DFT results

HfNiGe2 (100) surface in Pmn21, 3.9 Å film by PBEsol → surface energy 1.4 J/m2
zinc-blende HgSe in F-43m, (110) surface, 10.9 Å film by r2SCAN → surface energy 0.2 J/m2
MgCoO2 (100) surface in Pmn21, 9.8 Å film by rigid-ion Morse (force field) (remark: not the ground state) → surface energy 1.2 J/m2
NbRu2Al in Fm-3m, (110) surface, 6.5 Å film by PET-OMAD-S (machine-learned potential) → surface energy 2.7 J/m2
orthorhombic NiGe (010) surface in Pnma, 5.2 Å film by PBE (remark: doubtful: it includes the strain energy of another functional's geometry) → surface energy 1.5 J/m2
rutile GeO2 in P42/mnm, (110) surface, 9.4 Å film by PET-OMat-S (machine-learned potential) → surface energy 0.9 J/m2
Ag3O4 (010) surface in P21/c, 13.8 Å film by PBEsol → surface energy 1.1 J/m2
AlCu (10-10) surface in R-3m, 7.1 Å film by PBE+rVV10L (remark: doubtful: it includes the strain energy of another functional's geometry) → surface energy 1.2 J/m2
TaAs2 in C2/m, (110) surface, 6.2 Å film by PBEsol → surface energy 1.6 J/m2
GaAlN2 (11-20) surface in P3m1, 6.3 Å film by PBE (remark: doubtful: it includes the strain energy of another functional's geometry) → surface energy 2.0 J/m2
GeSb2Se2Te2 in R-3m, (10-11) surface, 11.0 Å film by LDA (remark: doubtful: it includes the strain energy of another functional's geometry) → surface energy 0.4 J/m2
NaN3 in C2/m, (100) surface, 17.7 Å film by r2SCAN+D3(BJ) (remark: doubtful: it includes the strain energy of another functional's geometry) → surface energy 0.3 J/m2
layered hexagonal AlN in P63/mmc, (10-10) surface, 14.3 Å film by PBE → surface energy 1.9 J/m2
Ni (111) surface in Fm-3m, 5.9 Å film by LDA → surface energy 2.5 J/m2; vs measured: Ni (Fm-3m): mean surface energy = 2.28 J/m² (crystal-vapor)
MnFe3 in Cmmm, (010) surface, 3.9 Å film by PET-OMat-S (machine-learned potential) → surface energy 2.5 J/m2
PtSn4 (001) surface in Ccce, 9.6 Å film by rev-vdW-DF2 (remark: doubtful: it includes the strain energy of another functional's geometry) → surface energy 0.8 J/m2